With rev-vdW-DF2, we obtain for Ir(CH₂CHCH)(CO)₃(ads) on Ir(211) (remark: some starts fell apart, so it may be short-lived) a shortest adsorbate-surface Ir-Ir bond length of 2.75 Å, a d_min(C–Ir), adsorbate C to surface Ir of 1.95 Å, a max. Ir-C bond length (adsorbate) of 2.18 Å, a maximum C-C bond length within the adsorbate of 1.46 Å and a max. C-O bond length (adsorbate) of 1.19 Å.
With HSE06 (relaxed in HSE06), we obtain for O interstitial defect in amorphous InGaZnO₄, cooling rate = 3 K/ps (at a site where it rests at charge 0 as a peroxide ion, with O bonded to Ga at 2.04 Å, Zn at 2.13 Å, In at 2.27 Å, and O bonded to In at 2.16 Å, In at 2.20 Å) (remark: a learned potential made the glass; not checked against measurements, and a related check on crystals missed; one site in one model; includes a lasting rearrangement of the glass) an E_c − ε(0/-) of 0.18 eV, an ε(0/2-) − E_v of 1.80 eV and an ε(0/-) − E_v of 2.39 eV.
With LAK ΔSCF on r2SCAN geometries, we obtain for an In atom (neighbours O at 2.08, 2.19, 2.21, 2.23 and 2.48 Å; H at 1.82 Å; nearest metal In at 3.29 Å; 1.82 Å from the defect) at interstitial H (charge -1; as H on metal; nearest metals In at 1.8 Å, In at 2.0 Å, In at 3.1 Å, In at 3.4 Å and In at 3.4 Å) in non-crystalline In₂O₃ (remark: not checked against measurements; a learned potential made the glass; usually not the lowest form at this charge; includes a lasting rearrangement of the glass; without the cell's charged background, about 0.2 eV higher per unit of positive charge) an In 3d XPS binding energy shift vs. the mean over In atoms in the defect-free film of -0.14 eV.
With rev-vdW-DF2, we obtain for the reaction Ru(dmpd)* → Ru(CH3C(CH2)CHC(CH2)CH2)* + H* on Ru(10-15) (dmpd: 2,4-dimethylpentadienyl) (remark: this method puts whole depositions too far uphill) a reaction energy at infinite separation of the adsorbed species of -0.19 eV.
With HSE06-D3(BJ)//r2SCAN+rVV10, we obtain for the reaction GaCl3(g) + H* → GaCl2* + HCl(g) (exchange with a surface group; the molecule's Cl atom bonds to the surface group's H atom, and the rest of the molecule stays on the surface) at a surface Ga atom on hydrogen-covered GaN(0001) (H on three top atoms in four, 1.05 nm² cell) (remark: not checked against measurements) an energy of adsorption before reaction, with negative values for bound states of -1.83 eV, a reaction energy ΔE, separated reactants → separated products of -1.17 eV, a reaction energy excluding product desorption (separated reactants to adsorbed products) of -1.43 eV and an energy required to desorb the gaseous product of 0.26 eV.
Calculations on RP Sr₃Ti₂O₇ ((001) film clamped to the lattice of SrMoO3, space group Cmc21) with DFT (PBEsol) (remark: not checked against measurements; functionals give different space groups) yield a wavenumber of the lowest-lying optic mode at the Brillouin-zone centre (24-atom cell, no LO–TO splitting) of 48 cm^-1 and a maximum zone-center optical frequency ω_max for the 24-atom cell excluding LO-TO splitting of 784 cm^-1.
With optB88-vdW//r2SCAN+rVV10, we obtain for the reaction O-H* + Zr(NMe2)4 → O-Zr(NMe2)3* + HNMe2 (Zr(NMe2)4 = tetrakis(dimethylamido)zirconium) on Cu₂O(100) with 5.6 bridging OH per 100 Å² (model for the native oxide on copper) (1.43 nm² cell) (remark: not checked against measurements) an E(adsorbed products) − E(separated reactants) of -2.31 eV, an overall reaction energy, separated reactants to separated products of -1.76 eV and an energy of desorption of the volatile product of 0.55 eV.
Calculations on Cu segregated at the Σ5 (210)[001] symmetric tilt grain boundary in bcc Mo (one solute atom per 0.89 nm²) with DFT (r2SCAN) (remark: this method missed its lab check) yield a minimum segregation energy over all sites, relative to a substitutional site in bulk Mo (negative if bound) of -1.05 eV.